Simulation summary

[PBEsol] Si supercell with 1 B inserted, 3 Si deleted and a net charge of −1 (structure no. 188274): ΔE vs. initial structure = -2.17 eV